Computed values

Crystal & Space group & Case & Functional & Result \\
\hline
SnGe & R-3m & (0001) surface, 21.2 Å film, hydrogen-capped & PBE+D3 & work function 4.4 eV \\
Al2PSb & P3m1 & (11-20) surface, 18.4 Å film & DFT-PBEsol & electron affinity χ 4.0 eV \\
CuInSSe & Cc, no. 9 & - & DFT-PBE & softest optical mode frequency at q = 0 (negative if unstable) 61.45 cm^-1 \\
β-HgS(110) & - & 10.4 Å thick film & DFT-PBEsol & electron affinity χ 5.0 eV \\